Computed values

Ge3Si (Imm2), (010) surface, 13.1 Å film, hydrogen-capped
functional: r²SCAN+D3(BJ)
electron affinity: 3.64 eV